First-principles data

Crystal, Space group, Theory, Pugh ratio (K/G), Longitudinal elastic wave velocity (vl) [km/s], Transverse wave speed cT [km/s], Average sound velocity [km/s], Characteristic Debye temperature Θ [K], Minimal lattice thermal conductivity (k_min) [W/(m K)]
Ca5NbN5, Cm, r²SCAN, 2.20, 6.66, 3.54, 3.96, 465, 1.2